compound  symmetry  method  average interband contribution to Im(ε) in the 800–2500 nm range
ScNi6Sn6  P6/mmm  DFT-r2SCAN  32
RhIrO4  Cmmm  DFT-r2SCAN  13
Sc2NiPtGa4  Amm2  DFT-r2SCAN  26
Mo5GeB2  I4/mcm  DFT-r2SCAN  59
NbRu6Ga5  Cmmm  DFT-r2SCAN  21
Sr3Ag2Ge4  C2/m  DFT-r2SCAN  15
HfCoRhCu  Pmmm  DFT-r2SCAN  20
Ta2Ni3Rh3  Pmmm  DFT-r2SCAN  32
SrZnGa  C2/m  DFT-r2SCAN  25
Hf2Rh3Zn2  C2/m  DFT-r2SCAN  27
LaPd7As2  I4/mmm  DFT-r2SCAN  23
Fe2Co3  R-3m  DFT-r2SCAN  20
Ba3Pd6Sb2As  P-3m1  r2SCAN+rVV10  17
Nb2SiTe4  P2/m  r2SCAN+rVV10  9.1
Zr3Rh2CuAl3  P-62m  DFT-r2SCAN  36
Pt3CuZn2  P4/mmm  DFT-r2SCAN  18
Ca5Sn  Cmmm  DFT-r2SCAN  24
Ba3N2 (barium nitride)  P-3m1  r2SCAN+rVV10  10
LaVNiP2  I-4m2  DFT-r2SCAN  23
IrNb3Te6  P6322  DFT-r2SCAN  19
Y3ScPt12  P4/mmm  DFT-r2SCAN  18
Mn2As (dimanganese arsenide)  P4/nmm  DFT-r2SCAN  17
BaCa2Zn2Ge2  R-3m  DFT-r2SCAN  13
Sc4AuC2Bi  P-6m2  DFT-r2SCAN  23